DFT results

Y4AuS2 [Cmcm] was studied in r²SCAN, where its formation energy equals -1.61 eV/atom.
CoAu2F8 [P21/c] was studied in r2SCAN+U, where its formation energy equals -1.53 eV/atom.
Fr3Ag3Bi2 [#166] was studied in r2SCAN+rVV10, where its formation energy equals -0.29 eV/atom.
hannayite ((NH4)2Mg3(HPO4)4·8H2O) was studied in r2SCAN+rVV10, where its formation energy equals -1.56 eV/atom.